First-principles data

Task: estimate the PET-OMat-S (machine-learned potential) result for trigonal YbGd2In3 (space group No. 164).
Answer: formation energy -0.5 eV/atom